## rock-salt indium monoarsenide (Fm-3m), neutral Au at an interstitial site, 32-atom cell, As-rich
MS1 results
remark: doubtful: it includes the strain energy of another functional's geometry
defect formation energy: -0.16 eV

## PtGaSi (P4/nmm), neutral Ga-on-Si antisite defect, 24-atom cell, from the pure elements
HSE results
remark: doubtful: it includes the strain energy of another functional's geometry
defect formation energy: -0.16 eV

## PtSSe (P3m1), neutral Pt-on-Se antisite defect (site 2 of 3), 36-atom cell, from the pure elements
SevenNet-0 (machine-learned potential) results
remark: doubtful: it includes the strain energy of another functional's geometry
defect formation energy: 1.12 eV

## ordered In0.75Al0.25Sb (P3m1), neutral In-on-Al antisite defect, 32-atom cell, from the pure elements
MS1 results
remark: doubtful: it includes the strain energy of another functional's geometry
defect formation energy: 0.14 eV

## Ba2MgB2S6 (C2/m), neutral Ba self-interstitial, 33-atom cell, from the pure elements
AM05 results
remark: doubtful: it includes the strain energy of another functional's geometry
defect formation energy: -0.92 eV

## Pd3NiGe4 (Pm), neutral Pd-on-Ni antisite defect, 32-atom cell, from the pure elements
r²SCAN results
defect formation energy: -0.39 eV

## BaPtCu (P-6m2), neutral Cu vacancy, 24-atom cell, from the pure elements
r²SCAN results
defect formation energy: 0.44 eV

## Pb5SnTe6 (P2/m), neutral Te-on-Pb antisite defect (site 2 of 3), 24-atom cell, from the pure elements
r²SCAN results
defect formation energy: 2.18 eV

## La6RhZn2 (P-62m), neutral Zn vacancy, 27-atom cell, from the pure elements
vdW-DF2 results
remark: doubtful: it includes the strain energy of another functional's geometry
defect formation energy: 1.35 eV

## NbCr4Ga (F-43m), neutral Nb vacancy, 24-atom cell, from the pure elements
AM05 results
remark: doubtful: it includes the strain energy of another functional's geometry
defect formation energy: 5.21 eV

## In4Al3P7 (R3m), neutral Al self-interstitial, 42-atom cell, from the pure elements
MACE-MPA-0+D3(BJ) (machine-learned potential) results
defect formation energy: 1.70 eV

## Ti4NiAgAl6 (Imm2), neutral Al vacancy (site 3 of 6), 24-atom cell, from the pure elements
HSE results
remark: doubtful: it includes the strain energy of another functional's geometry
defect formation energy: 2.44 eV

## La2CoZnBi (P4/mmm), neutral H interstitial, 30-atom cell, from the pure elements
r²SCAN results
defect formation energy: 0.41 eV

## TaW3S3Se5 (P3m1), neutral H at an interstitial site, 36-atom cell, from the pure elements
r2SCAN-L results
remark: doubtful: it includes the strain energy of another functional's geometry
defect formation energy: -0.70 eV

## Y3In3Ga2N8 (Pm), neutral Y-on-In antisite (site 1 of 3), 32-atom cell, from the pure elements
r²SCAN results
defect formation energy: -3.11 eV

## Ta2WTiC4 (Cmmm), neutral Ta-on-W antisite defect, 32-atom cell, from the pure elements
HSE results
remark: doubtful: it includes the strain energy of another functional's geometry
defect formation energy: -1.91 eV

## Ca2PdNi3As4 (P-4m2), neutral Ni vacancy (4-fold site), 30-atom cell, from the pure elements
GGA-PBEsol results
defect formation energy: 0.67 eV

## Sc3GeN2 (P63/mmc), neutral Sc vacancy (6-fold site), 36-atom cell, from the pure elements
DFT-LDA results
remark: doubtful: it includes the strain energy of another functional's geometry
defect formation energy: 5.33 eV

## NbWGeSi3 (P4mm), neutral N at an interstitial site, 24-atom cell, from the pure elements
r2SCAN+rVV10 results
remark: doubtful: it includes the strain energy of another functional's geometry
defect formation energy: 2.61 eV

## RbKMgH4 (I4mm), neutral K vacancy, 63-atom cell, from the pure elements
PBEsol+D3 results
remark: doubtful: it includes the strain energy of another functional's geometry
defect formation energy: 3.50 eV

## AlB2P2As (Cmc21), neutral As vacancy, 72-atom cell, from the pure elements
GGA-PBEsol results
remark: doubtful: it relaxed to a cell whose proportions differ from the given one's by over 8%
defect formation energy: 2.46 eV

## YGaI4 (C2/m), neutral O at an interstitial site, 36-atom cell, from the pure elements
HSE results
remark: doubtful: it includes the strain energy of another functional's geometry
defect formation energy: -1.47 eV

## rubidium copper trichloride (C2/c), neutral H at an interstitial site, 40-atom cell, from the pure elements
r²SCAN results
defect formation energy: 0.05 eV

## CuCd2GaS4 (Cm), neutral Cd-on-Ga antisite defect, 32-atom cell, from the pure elements
GGA-PBEsol results
defect formation energy: 0.48 eV